Simulation summary

Ba2CdS3 (space group Pnma) was studied in r2SCAN+rVV10 shifted to the HSE06 gap, where its threshold energy for direct absorption of 1 per micrometer equals 3.35 eV, its computed excess of the optical onset over the energy gap equals 0.19 eV, its threshold energy for direct absorption of 10 per micrometer equals 3.95 eV, its direct absorption coefficient at 589 nm equals 0.00 per μm and its ideal solar cell efficiency for a 0.5 μm thick absorber with direct absorption only equals 1.9 %.
Li2AuSb (space group F-43m) was studied in r²SCAN, where its R(450 nm) equals 41 %, its R(550 nm) equals 41 %, its R(633 nm) equals 41 % and its R(650 nm) equals 41 %.